Relaxed structures from a DFT study of the aqueous cleavage of the In-Sb bond of In(OH)2(H2O)-SbH2 (a cluster model of InSb) by acid hydrolysis with H3O⁺; 3 further explicit waters, hydrolysis

They can include metastable forms and fragments. Learned potentials proposed many of the starting structures.

An intermediate (15 H, 1 In, 7 O and 1 Sb atoms, charge +1, singlet), relaxed in B3LYP-D4 in a continuum of water:
24
pbc="F F F"
O 0.108 2.346 0.229
In -0.028 0.046 -0.025
O 1.29 0.393 -1.612
O -1.311 0.177 1.623
Sb -0.207 -2.887 -0.349
O -3.495 1.185 0.513
O 1.778 -0.168 1.406
O 3.584 0.743 -0.335
O -1.82 0.434 -1.421
H 0.978 2.715 0.004
H 1.297 -0.378 -2.199
H -4.266 0.612 0.641
H -1.435 -0.705 2.004
H -0.233 -3.851 1.041
H 1.018 -3.692 -1.195
H -2.76 0.78 1.064
H -1.545 -3.55 -1.143
H -0.077 2.65 1.133
H 2.583 0.168 0.92
H 1.692 0.374 2.207
H 4.256 0.105 -0.619
H 2.803 0.607 -0.951
H -1.64 1.123 -2.081
H -2.571 0.77 -0.854

The products' complex (15 H, 1 In, 7 O and 1 Sb atoms, charge +1, singlet), relaxed in B3LYP-D4 in a continuum of water:
24
pbc="F F F"
O 0.063 2.73 1.151
In 0.553 1.11 -0.418
O -1.648 0.471 -0.464
O 0.895 -0.113 1.221
Sb -0.557 -3.397 -0.176
O 1.125 -0.593 -1.85
O 2.747 1.812 -0.339
O -1.623 -0.516 2.013
O 0.351 2.46 -1.954
H -0.509 3.439 0.811
H -1.851 0.087 0.437
H 1.261 -0.961 0.925
H -1.825 -1.462 2.064
H -0.219 -3.615 1.491
H -0.734 -5.085 -0.429
H 0.74 -1.45 -1.572
H -2.234 -3.195 0.122
H 0.81 -0.446 -2.758
H 3.133 2.028 -1.204
H 3.351 1.165 0.064
H -0.386 2.39 1.943
H -0.638 -0.462 1.844
H -0.54 2.393 -2.328
H -2.264 1.209 -0.595

The reactants' complex (15 H, 1 In, 7 O and 1 Sb atoms, charge +1, singlet), relaxed in B3LYP-D4 in a continuum of water:
24
pbc="F F F"
O 0.037 -0.282 -2.007
In -0.039 -0.789 0.305
O 2.421 -0.956 0.395
O 1.663 1.845 -1.748
Sb -0.382 -3.551 0.281
O -0.237 -0.613 2.74
O -2.305 -0.118 0.22
O -1.867 2.53 0.248
O 0.435 1.26 0.522
H -2.337 0.878 0.196
H 2.715 -1.764 -0.056
H 1.339 2.685 -2.106
H 1.265 1.769 -0.832
H -1.333 -3.432 -1.148
H 1.051 -3.736 -0.654
H -0.649 0.214 3.039
H -0.797 -1.321 3.1
H 0.664 0.481 -2.129
H -2.743 -0.422 -0.591
H 0.403 -1.021 -2.52
H -0.943 2.182 0.423
H -2.136 2.98 1.063
H 2.849 -0.228 -0.085
H 0.927 1.407 1.344
